tetragonal Cd₄OF₆ (space group P4₂/nmc, tetragonal), Cl dopant on a F site (Cl_{F}) (site 1 of 2), 1 in every 24 substituted by LDA → calculated maximum gap around the Fermi energy 1.699 eV, calculated occupied-unoccupied gap 1.699 eV